According to r2SCAN+rVV10, Ge2TeSe4S2 (C2) has a minimum optical phonon frequency ω_min at the Γ point (imaginary modes negative) of 65.22 cm-1.

At the r2SCAN meta-GGA level, CaInO6I (P312) shows an atomic volume of 13.6 Å³/atom.

At the r2SCAN meta-GGA level, BaMgAsH (P4/nmm) shows a c33 of 46.35 GPa, a c44 of 29.25 GPa, a Poisson's ratio νH in the Hill approximation of 0.219, a longitudinal acoustic velocity (polycrystalline average) of 4.223 km s⁻¹, a polycrystalline shear wave velocity of 2.532 km s⁻¹ and a θD from the mean sound velocity of 292.6 K.

According to BLYP, Mg3Nb2O8 (R-3m) (remark: doubtful) has a hole effective mass (harmonic mean over directions) of 2.573 mₑ.

According to evGW0@r2SCAN, ordered Ga0.2Al0.8N (Immm) (under 9 GPa pressure) has a calculated minimum direct band gap of 5.615 eV.

At the DFT (PBEsol) level, Co4RuWSi4 (Cmmm) shows a N(E) within ~0.4 eV of EF of 0.924 states/eV per atom, a G_VRH of 51.31 GPa, a Hill Young's modulus EH of 143.3 GPa, a highest phonon frequency at q = 0 for the cell used in the calculation of 556.5 cm-1, a Poisson's ratio νH in the Hill approximation of 0.397 and a longitudinal acoustic velocity (polycrystalline average) of 5.867 km s⁻¹.

According to PET-OMat-S (machine-learned potential), MgNiO2 (P4/mmm) has a θD from the mean sound velocity of 687.5 K.

According to optB86b-vdW, HfNiCuIn (F-43m) ((001) plane strained biaxially by -1%) has a N(E) within ~0.2 eV of EF of 0.427 states/eV per atom, an average vF of 4.358 10⁵ m/s, a ΔE vs. the undeformed cell of 1.141 meV/atom and an average of the two in-plane principal stresses (tension taken as positive) of -1.344 GPa.

As measured, unstrained GaN (P63mc) has a band gap of 3.39 eV (300 K). According to HSE06 hybrid DFT, rock-salt gallium nitride (Fm-3m) ((111) plane strained biaxially by -1%) has a calculated energy band gap of 2.03 eV.

According to DFT (PBEsol), Ge3Si11 (R3m) has a polycrystalline shear wave velocity of 4.432 km s⁻¹ and a θD from the mean sound velocity of 533.2 K.

According to SevenNet-0 (machine-learned potential), Ca4Au4BiSb3 (P-43m) (on the lattice of Sr4Au4BiSb3) (remark: without LO-TO splitting) has a highest phonon wavenumber at q = 0 (without LO–TO splitting) of 131 cm-1.

At the r2SCAN+SOC level, HfTi2InB (P4/mmm) shows a N(E) within ~0.2 eV of EF of 0.625 states/eV per atom.